Computed values

| compound | case | method | remark | result |
|---|---|---|---|---|
| adlayer of atomic Ru on Ru/Si-terminated CsCl-type RuSi(110) | 0.97 nm² of surface per periodic cell | r2SCAN+rVV10//rev-vdW-DF2 | not checked against measurements; lies above a mixture of thinner and denser layers in rev-vdW-DF2; may include the slab's own magnetism | average formation energy per adsorbate at a coverage of 4.1 nm⁻², relative to bulk Ru 1.58 eV |
| adlayer of Cp on Si-terminated tetragonal WSi2(112) | 1.66 nm² of surface per periodic cell | r2SCAN+rVV10//rev-vdW-DF2 | not checked against measurements | E_f per adsorbate at 4.2 nm⁻² (average, referenced to CH4(g) and H2(g)) 5.92 eV; E_f per adsorbate at 4.8 nm⁻² (average, referenced to CH4(g) and H2(g)) 6.08 eV |
| overlayer of (CH3)3CN on Si-terminated TaSi2(10-12) | 2.04 nm² of surface per periodic cell | optB88-vdW//rev-vdW-DF2 | not checked against measurements; the surface itself rearranges; a forced packing, past saturation | adlayer energy of formation normalized per adsorbate, 4.4 adsorbates per nm², reference gases CH4, NH3 and H2 2.50 eV |
| atomic oxygen overlayer on the Mo/Si-terminated tetragonal MoSi2(110) surface | 1.25 nm² of surface per periodic cell | rev-vdW-DF2 | not checked against measurements | mean formation energy per adsorbate at 0.8 per nm², against O2(g) -3.43 eV; mean formation energy per adsorbate at 2.4 per nm², against O2(g) -3.36 eV; mean formation energy per adsorbate at 5.6 per nm², against O2(g) -3.32 eV; mean formation energy per adsorbate at 11.2 per nm², against O2(g) -3.22 eV; mean formation energy per adsorbate at 13.6 per nm², against O2(g) -3.18 eV; mean formation energy per adsorbate at 16.8 per nm², against O2(g) -3.13 eV |